| Crystal | Symmetry | Method | Resistivity–mean free path product along the worst axis [×10⁻¹⁶ Ω m²] |
|---|---|---|---|
| GaMg6Si2 | Immm | DFT-r2SCAN | 22.3 |